HSE06 hybrid DFT gives an N atom (bonded to 1 C at 1.55 Å and 2 Si at 1.78 to 1.80 Å; bonded to the added C; 0.9 Å into the 4H-SiC from the interface) at C on Si's site (charge 0; 0.9 Å into the 4H-SiC from the interface) in a stack of nitrided 4H-SiC(11-20)/SiO2 stack (remark: one small model of the interface) a N IAO charge (ground state) of -0.83 e. r2SCAN ΔSCF on r2SCAN+rVV10 geometries predicts that a C atom (in C2H5Al; bonded to 2 H, C and Al) of reacted AlEt3 (split into C2H5Al (on Pt) and 2 × C2H5 (on Pt)) on bare Pt(111) (coverage 0.94 per nm²) (remark: its lab check passed, but had no case like this; other products may be lower) has a binding energy of the C 1s photoemission line (zero at the Fermi level, calibrated using one measured line) of 283.32 eV.